DFT results

When the reaction N-H* + Ge(OMe)4 → N-Ge(OMe)3* + MeOH (first ligand exchange) on β-Si3N4(0001) (NH2: 6.0/nm², NH: 6.0/nm²) (1.50 nm² supercell) is calculated with transition-state theory on HSE06-D3(BJ)//r2SCAN+rVV10 (remark: r2SCAN+rVV10 missed its lab check on barriers), the common logarithm of the rate coefficient in s⁻¹ for reaction from the adsorbed state at T = 100 °C is 6.7, the common logarithm of the rate coefficient in s⁻¹ for reaction from the adsorbed state at T = 200 °C is 8.1, the common logarithm of the rate coefficient in s⁻¹ for reaction from the adsorbed state at T = 300 °C is 9.0 and the common logarithm of the rate coefficient in s⁻¹ for reaction from the adsorbed state at T = 400 °C is 9.6.
We ran transition-state theory on r2SCAN+rVV10 on the reaction O-H* + O-InMe2* → (O)2InMe* + CH4 (later ligand exchange; following O-H* + InMe3 → O-InMe2* + CH4; the grafted In is bonded to one O and one OH of the surface) on (OH + H)/Si(100)-(2×1) at one pair per dimer with all OH along the same edge of the row (1.18 nm² supercell) (remark: this method missed its lab check on barriers) and found that its log₁₀(k/s⁻¹) for barrier crossing at 100 °C is -0.7, its log₁₀(k/s⁻¹) for barrier crossing at 200 °C is 2.1, its log₁₀(k/s⁻¹) for barrier crossing at 300 °C is 3.9 and its log₁₀(k/s⁻¹) for barrier crossing at 400 °C is 5.2.
We ran transition-state theory on HSE06-D3(BJ)//r2SCAN+rVV10 on the reaction Mg-O-H* + ZnEt2 → Mg-O-ZnEt* + C2H6 (next cycle's ligand exchange; following O-H* + MgCp2 → O-Mg(C5H5)* + CpH and then O-Mg(C5H5)* + H2O → O-Mg(OH)* + CpH; the grafted Mg is bonded to two O and one OH of the surface) on hydroxylated α-cristobalite SiO2(101) (single silanols, 4.9 OH/nm²) (1.63 nm² supercell) (remark: r2SCAN+rVV10 missed its lab check on barriers; other bonds change too; the starting surface has a lower form) and found that its common logarithm of the rate coefficient in s⁻¹ for reaction from the adsorbed state at T = 100 °C is 10.5, its common logarithm of the rate coefficient in s⁻¹ for reaction from the adsorbed state at T = 200 °C is 10.9, its common logarithm of the rate coefficient in s⁻¹ for reaction from the adsorbed state at T = 300 °C is 11.2 and its common logarithm of the rate coefficient in s⁻¹ for reaction from the adsorbed state at T = 400 °C is 11.4.
We ran transition-state theory on RPBE//r2SCAN+rVV10 on the reaction F* + H* → HF(g) (recombinative desorption) at the two atoms of one dimer (Ge-F and Ge-H) on otherwise bare Ge(001)-(2×1) (2.56 nm² surface cell) (remark: r2SCAN+rVV10 missed its lab check on barriers) and found that its log10 of the rate constant in s⁻¹ at 300 °C is 0.1, its log10 of the rate constant in s⁻¹ at 400 °C is 2.1 and its log10 of the rate constant in s⁻¹ at 500 °C is 3.5.
When the reaction O-H* + NiCp2 → O-Ni(C5H5)* + CpH (first ligand exchange) on hydroxylated α-Al2O3 substrate, (0001) face, bridging OH site density 15.3 nm⁻² (1.37 nm² surface cell) is calculated with transition-state theory on rev-vdW-DF2//r2SCAN+rVV10 (remark: r2SCAN+rVV10 missed its lab check on barriers), the log10 of the rate coefficient in s⁻¹ for crossing the barrier out of the adsorbed state at 100 °C is -12.2, the log10 of the rate coefficient in s⁻¹ for crossing the barrier out of the adsorbed state at 200 °C is -6.8, the log10 of the rate coefficient in s⁻¹ for crossing the barrier out of the adsorbed state at 300 °C is -3.3 and the log10 of the rate coefficient in s⁻¹ for crossing the barrier out of the adsorbed state at 400 °C is -0.9.
We ran transition-state theory on ωB97M-V//r2SCAN+rVV10 on the reaction Ga(C2H5)3(g) + NH2* → NH(Ga(C2H5)2)* + C2H6(g) (exchange with a surface group; the two bonds swap partners) at a surface Al atom on H-terminated AlN(0001) apart from the reaction site (fractional H surface coverage 0.75, Al-H at a neighbouring site, slab supercell with 1.00 nm² surface area per side) (remark: not checked against measurements; a higher saddle may lie on the way; a lower path may exist; the saddle covers only a later part of the step; the saddle may be that of another motion; the surface rearranged as it relaxed) and found that its common logarithm of the rate constant in s⁻¹ for going from an intermediate over the barrier at 1100 °C is 8.2, its common logarithm of the rate constant in s⁻¹ for going from an intermediate over the barrier at 1350 °C is 9.0 and its common logarithm of the rate constant in s⁻¹ for going from an intermediate over the barrier at 1600 °C is 9.6.